Computed values

[DFT (r2SCAN)] CrSi2-type WAl2: volume = 15.2 Å3/atom